When YRuGaSb₃ (Cmce) is calculated with r2SCAN+rVV10, the average volume per atom is 23 Å3/atom.
We ran r²SCAN on NiAl₃O₆ (P1) and found that its average volume per atom is 9 Å3/atom.
When Sn₂GeO₆ (P4₂/mnm) is calculated with r2SCAN+rVV10, the average volume per atom is 11 Å3/atom.
When Ga₂SiTe₅ (P4₃) is calculated with r2SCAN+rVV10, the average volume per atom is 33 Å3/atom.